calcium yttrium gallium oxide CaYGa3O7 (Cmm2, orthorhombic)
functional: DFT-r2SCAN
conduction-band effective mass: 0.42 m0

Ca2YSbO6 (Pc)
functional: DFT-r2SCAN
conduction-band effective mass: 0.53 m0

Tl3SmSb2Se6 (C2/m, monoclinic)
functional: r²SCAN+rVV10
conduction-band effective mass: 0.21 m0

ScAsSe (Pnma, orthorhombic)
functional: DFT-r2SCAN
conduction-band effective mass: 0.50 m0

EuLuSi4N7 (P63mc, hexagonal)
functional: DFT-r2SCAN
conduction-band effective mass: 0.47 m0

Li2MnI4 (I-42m)
functional: r²SCAN+U+rVV10
conduction-band effective mass: 29.00 m0

caesium ferrate (Pnma, orthorhombic)
functional: r²SCAN+U
conduction-band effective mass: 6.50 m0

Na2U(PO4)2 (P-3, trigonal)
functional: r²SCAN+U
conduction-band effective mass: 17.00 m0

Cd2Ge3O8 (C2/m, monoclinic)
functional: DFT-r2SCAN
conduction-band effective mass: 0.27 m0

sodium barium niobium oxide NaBa3NbO6 (R-3c, rhombohedral)
functional: DFT-r2SCAN
conduction-band effective mass: 1.20 m0

PbSiH2F8 (C2/m, monoclinic)
functional: r²SCAN+rVV10
conduction-band effective mass: 1.90 m0

manganese monoselenide (R-3m, rhombohedral)
functional: DFT-r2SCAN
conduction-band effective mass: 1.10 m0

cesium silver calcium fluoride Cs4AgCa3F12 (Im-3m, cubic)
functional: DFT-r2SCAN
conduction-band effective mass: 27.00 m0

rubidium holmium erbium oxide Rb3HoEr2O6 (C2/m, monoclinic)
functional: DFT-r2SCAN
conduction-band effective mass: 0.57 m0

Tl2ZrI4Br2 (C2/m, monoclinic)
functional: r²SCAN+rVV10
conduction-band effective mass: 1.20 m0

cesium iron titanium oxide CsFeTi2O6 (C2/c, monoclinic)
functional: r²SCAN+U
conduction-band effective mass: 3.30 m0